* tetragonal SnTiNi$_2$(110) surface (P4/mmm, #123), no spin: DFT-r2SCAN E$_{surf}$ 1.01 J/m2
* cubic Mn$_2$Nd$_2$O$_7$ (Fd$\bar{3}$m, #227): DFT-r2SCAN mean atomic volume 11.9 Å3/atom
* triclinic Mo$_3$Hg$_2$I$_7$Br (P$\bar{1}$, #2): r2SCAN+rVV10 equilibrium crystal shape (ECS) elongation 1.35, equilibrium morphology flatness 1.34, percentage of total facet area from the dominant form in the equilibrium morphology 35 %, area-averaged γ of the equilibrium crystal shape (ECS) 0.16 J/m2, energy of formation for a particle 5 nanometres in size -0.375 eV/atom, equilibrium morphology sphericity 0.86
* tetragonal Rh$_{40}$CsTe$_8$ (P4/mmm, #123): r2SCAN+rVV10 theoretical density 9.26 g/cm^3, formation energy ΔE$_{cp}$ relative to the most competing phases 71 meV atom⁻¹, cohesive energy E$_c$ 5.27 eV/atom, density of states at the Fermi energy 1.22 per eV per atom
* Li2MgSnSe4 (Aem2): r2SCAN+rVV10 magnetic moment 0.00 Bohr magnetons per atom
* monoclinic GaCd$_7$Mg$_{23}$CuO$_{32}$(110) surface (Cm, #8): DFT-r2SCAN E$_{surf}$ 1.25 J/m2
* rhombohedral Ta$_2$InBa$_4$TlO$_{12}$(11$\bar{2}$0) surface (R$\bar{3}$, #148): DFT-r2SCAN E$_{surf}$ 1.18 J/m2
* trigonal BiGd$_{17}$O$_{27}$ (P3, #143): DFT-r2SCAN E$_{form}$ -3.52 eV/atom
* hexagonal Bi$_3$Th$_5$(11$\bar{2}$2) surface (P6$_3$/mcm, #193): r2SCAN+rVV10 E$_{vac}$ − E$_F$ 3.32 eV
* ScAlGeO5 (Pbam): DFT-r2SCAN E$_{form}$ -2.91 eV/atom
* romarchite (tin monoxide), (001) surface: r2SCAN+rVV10 E$_{surf}$ 0.27 J/m2
* SrSc5As5S (P4/mmm): DFT-r2SCAN bulk modulus 79 GPa